First-principles data

the study of adsorption in HSE06 (starting from r2SCAN's structures) predicts that a (001) slab of TiZr₄HfSi₄ (space group P4/m) has a HSE06 adsorption energy of OH of -2.534 eV. GGA-PBEsol gives Ta3V7Si6 (space group P-62m) a bulk modulus K of 210 GPa. the study of adsorption in BEEF-vdW (on RPBE's structures) gives a (100) slab of OsHf₅Sb₂ (space group I4/mcm) (slab: large) a BEEF-vdW error estimate for E_ads(O) of 0.36 eV. r2SCAN+rVV10 predicts that a (211) slab of SnIn₂ZnP₄ (space group I4̄2m) has a surface energy γ of 0.96 J/m^2. r²SCAN predicts that a (112) slab of D023 InPd₃ has a surface energy γ of 1.49 J/m^2. r²SCAN gives a (111) slab of Pd₂TmSi (space group Pnma) a surface energy γ of 1.56 J/m^2. r²SCAN gives Cu2HgGeSe2S2 (space group C2) a ΔE for the lowest-energy site swap of two unlike atoms of 0.28 eV. RPBE against the same mixture relaxed again predicts that Zr₃Si (space group P4₂/n) (compare: mixture) has a RPBE energy relative to the mixture of competing phases of 15 meV atom⁻¹. r2SCAN+rVV10 gives a (111) slab of WTa (space group Cmmm) a work function φ of 4.91 eV. r²SCAN gives InGa12Al3N16 (space group I-43m) a bulk modulus K of 194 GPa. PBE0 gives Ca3La2Ag3RhF18 (space group P1) a formation energy of -3.12 eV/atom. r²SCAN predicts that a (110) slab of In₅As₃Se₃ (space group Pmm2) has a r2SCAN molecular adsorption energy of H₂ of -0.08 eV. G0W0@r2SCAN gives TbSeO₃Cl (space group Pnma) (remark: 4f levels left out) a calculated E_g^G₀W₀ of 7.32 eV. G0W0@r2SCAN gives α-PbO2-type TiO₂ a calculated E_g,dir − E_g (G0W0, no excitonic effects) of 0.09 eV. r²SCAN gives GaFeMn₄ (space group C2/m) (spin polarization neglected) a density of 8.80 g/cm^3, a cohesive energy of the solid of 2.90 eV/atom and a density of states at the Fermi level of 1.697 per eV per atom. r2SCAN, Reuss's bound at 300 K predicts that Ni₄CuLa₅Sr₅O₂₀ (space group P1) has a bulk modulus in the Reuss approximation at T = 300 K from the r2SCAN meta-GGA of 141.5 GPa. r²SCAN gives Sn₅InNiY₂ (space group Amm2) a volume of 24.7 Å³ per atom. RPBE predicts that a (001) slab of ThCr2Si2-type Ni₂CeAs₂ (slab: large) has a H adsorption energy (RPBE) of 0.275 eV. HSE06+D3 gives GeSeS (space group P21/c) a formation energy of -0.34 eV/atom. r²SCAN predicts that GaCo₂Hf₂ (space group Immm) has an rms group velocity of electrons at the Fermi energy of 3.98 10⁵ m/s. r2SCAN+rVV10 predicts that the (221) surface of Ta6ReAu (space group Pm-3) has a work function φ of 4.03 eV. RPBE gives a (101̄0) slab of GaSbO₂ (space group P6₃/mmc) an O adsorption energy (RPBE) of 0.81 eV, a Cl adsorption energy (RPBE) of -0.63 eV and a RPBE adsorption energy difference E_ads(O) − E_ads(Cl) of 1.43 eV. r²SCAN gives Ru₆Nb₅Li (space group Immm) a volume of 15.2 Å³ per atom. r2SCAN+rVV10 gives Y₂CH₂ (space group P3̄m1) a bulk modulus K of 101 GPa.